crystal & symmetry & system & functional & ε$_{zz}$ (z normal to the (0001) plane) [%] \\
\hline
Ni2CuSn4 & R-3m & +2% biaxial strain in the (0001) plane & r2SCAN & -1.387 \\
Al3B3Sb4As2 & P3m1 & -2.4% biaxial strain in the (0001) plane & r2SCAN & 1.075 \\
SnPt$_{4}$S$_{3}$Se$_{7}$ & P3m1 & biaxial ε$_{∥}$ = -1.5%, (0001) plane & HSE06+D3 & 3.138 \\
In$_{3}$VO$_{7}$ & R3m & biaxial ε$_{∥}$ = +1%, (0001) plane & HSE06 & -1.091 \\
IrCo4Ni2 & R3m & -3% biaxial strain in the (0001) plane & r2SCAN & 1.839 \\
Rh$_{5}$Co & P$\bar{3}$m1 & biaxial ε$_{∥}$ = +1%, (0001) plane & PBEsol & -0.510 \\
Hg5ZnSe5Te & P3 & +1% biaxial strain in the (0001) plane & r2SCAN & -0.800 \\
In$_{4}$GaP$_{4}$Bi & R3m & biaxial ε$_{∥}$ = -2%, (0001) plane & r2SCAN & 1.543 \\
IrGe$_{4}$ & P3$_{1}$21 & biaxial ε$_{∥}$ = -3%, (0001) plane & r2SCAN & 1.921 \\
Zn$_{4}$Hg$_{3}$Se$_{3}$Te$_{4}$ & R3m & biaxial ε$_{∥}$ = -2%, (0001) plane & r2SCAN & 1.453 \\
Hf$_{2}$Zr$_{2}$CN$_{3}$ & P3m1 & biaxial ε$_{∥}$ = +3%, (0001) plane & r2SCAN & -0.972 \\
Cd$_{2}$Zn$_{3}$S$_{2}$Te$_{3}$ & R3m & biaxial ε$_{∥}$ = +1%, (0001) plane & HSE06 & -0.646 \\
Mg$_{2}$Sc$_{2}$Pt$_{3}$ & R$\bar{3}$m & biaxial ε$_{∥}$ = -3%, (0001) plane & r2SCAN & 3.471 \\
TlCrF$_{6}$ & R$\bar{3}$ & biaxial ε$_{∥}$ = +0.75%, (0001) plane & PBEsol & -0.605 \\
Ge2Bi2S5 & P-3m1 & +1.2% biaxial strain in the (0001) plane & r2SCAN+rVV10 & -1.063 \\
InBi$_{4}$Se$_{7}$ & P$\bar{3}$m1 & biaxial ε$_{∥}$ = +1%, (0001) plane & r2SCAN+D3(BJ) & -1.244 \\
Nb3MoN4 & P-6m2 & +1% biaxial strain in the (0001) plane & r2SCAN & -0.557 \\
SrCu$_{6}$F$_{8}$ & R$\bar{3}$ & biaxial ε$_{∥}$ = +0.75%, (0001) plane & r2SCAN & -0.954 \\
In2Al3AsP4 & R3m & -1.6% biaxial strain in the (0001) plane & HSE06 & 0.876 \\
Ca$_{2}$Al$_{2}$Te$_{5}$ & P$\bar{3}$m1 & biaxial ε$_{∥}$ = -1.6%, (0001) plane & HSE06+D3 & 1.055 \\
Sn3Ge12Si & R3m & +1.6% biaxial strain in the (0001) plane & r2SCAN & -0.654 \\
Sn3Si2 & R-3m & -2% biaxial strain in the (0001) plane & r2SCAN & 1.029 \\
MgLa$_{2}$GeO$_{6}$ & R$\bar{3}$ & biaxial ε$_{∥}$ = -1%, (0001) plane & HSE06 & 0.604 \\
Sc3Y2Ga2N7 & R3m & +1.2% biaxial strain in the (0001) plane & r2SCAN & -0.556 \\